We ran rSCAN on AlAuIr3B7 (Pm, No. 6) (remark: doubtful: it includes the strain energy of another functional's geometry) and found that its E_f is 0.07 eV/atom. We ran PBE+D3(BJ) on InB5P6 (Amm2, No. 38) and found that its E_f is 0.29 eV/atom. When SnSi3C2Ge2 (P3m1, No. 156) is calculated with SCAN (remark: doubtful: it includes the strain energy of another functional's geometry), the E_f is 0.23 eV/atom. When TaCr3Si4 (R3) is calculated with DFT-PBEsol, the E_f is -0.33 eV/atom.